Calculations on Ni on B's site in BN (space group F-43m) (charge 0, spin 3/2, about Td symmetry, nucleus: B with 4 N at 1.56 to 1.57 Å, 4.44 Å from the atom with the most spin, mean of 12 alike) with PBEsol on HSE06 geometries yield a ¹¹B Fermi contact term A_iso of -0.27 MHz, a ¹¹B anisotropic hyperfine constant b (A∥ = a + 2b) of 0.29 MHz, a ¹¹B quadrupolar coupling constant CQ of -0.08 MHz and a ∫(ρ↑ − ρ↓) dV over the atom's Voronoi cell of 0.000 electrons.